1. CsRbIn2I8 in No. 148: r2SCAN+rVV10 volume 48 Å³ per atom